First-principles data

[HSE06] KNbSe2 (P6_3/mmc), at the lattice parameters of KNbS2: calculated smallest direct gap = 1.817 eV
[RPA@r2SCAN] Sr2MgH6 (P-3m1): energy of formation = -0.53 eV/atom
[PET-OMAD-S (machine-learned potential)] PtPdAl2 (Fm-3m): volume = 14.2 Å³/atom
[PBEsol] PtAu2Al (I4/mcm): volume = 15.7 Å³/atom
[PBEsol] Ca6HfSe5S3 (Fmm2): mean electronic relative permittivity = 5.732, long-wavelength refractive index (mean over directions) = 2.394
[r2SCAN] CdZn4S3Te2 (Imm2) (remark: without LO-TO splitting): top optical phonon = 298 cm-1
[WC] MgTiCuZn (F-43m): energy of formation = -0.12 eV/atom
[r2SCAN] Ta4Ni7Ir (C2/m): density = 13.95 g/cm³, mean distance to the nearest neighbour = 2.592 Å, lattice constant a = 7.436 Å, lattice constant b = 7.374 Å, lattice constant c = 6.056 Å, β of the conventional cell = 107.9 °
[PBEsol] HfAgSi (P-6m2): volume = 16.7 Å³/atom
[r2SCAN] Ca2Cu2In (Immm), on the lattice of Ba2Cu2In: density of states within about 0.2 eV of the Fermi level = 0.438 states/eV per atom
[LDA] InGa3PSb3 (Cm): energy of formation = 0.04 eV/atom
[r2SCAN] La6MnZnN2 (I4/mmm), ε_biax = +2.4% in the (110) plane (remark: doubtful: the cell isn't fully relaxed): net moment = 0.59 μB/atom
[r2SCAN+SOC] VGeAs (I4mm), at the lattice parameters of NbGeAs: density of states within about 0.2 eV of the Fermi level = 0.600 states/eV per atom, mean Fermi velocity = 3.020 10⁵ m/s
[WC] Rb2Li2OBr2 (I4/mmm): calculated band gap = 2.02 eV
[r2SCAN] W2RuPt (P4/mmm): volume = 15.0 Å³/atom
[r2SCAN] HfTaMo4 (Cmmm), at the lattice parameters of TiTaMo4: mean distance to the nearest neighbour = 2.708 Å, mean distance from the Hf site to its 8 nearest neighbours = 2.792 Å